{"formula": "W3MoS4O4", "sg": "Pm", "xc": "r2SCAN+D3(BJ)", "harmonic mean of the directional hole effective masses [m₀]": 0.533, "highest Γ-point phonon frequency of the simulation cell [cm⁻¹]": 642.9, "E_mix (ref. W3MoS8 and W3MoO8, both Pmm2) [meV atom⁻¹]": 50.24}
{"formula": "ordered Rb2S0.5Se0.5", "sg": "P4/mmm", "xc": "LDA", "remark": "doubtful", "harmonic mean of the directional hole effective masses [m₀]": 2.609}
{"formula": "CaGa2SiP4", "sg": "I-42m", "xc": "OFR2", "harmonic mean of the directional hole effective masses [m₀]": 0.501}
{"formula": "NaZnIrH6", "sg": "F-43m", "xc": "TASK", "harmonic mean of the directional hole effective masses [m₀]": 0.873}
{"formula": "Ca4Bi6O13", "sg": "Amm2", "xc": "r2SCAN", "harmonic mean of the directional hole effective masses [m₀]": 1.169}
{"formula": "LiCd2AlS4", "sg": "I-42m", "xc": "AM05", "harmonic mean of the directional hole effective masses [m₀]": 0.530}
{"formula": "RbLuTe2", "sg": "R-3m", "xc": "WC", "harmonic mean of the directional hole effective masses [m₀]": 0.295}
{"formula": "Sr2TlInBr2Cl4", "sg": "P1", "xc": "PBEsol", "remark": "doubtful: two programs disagree under PBEsol", "harmonic mean of the directional hole effective masses [m₀]": 3.501}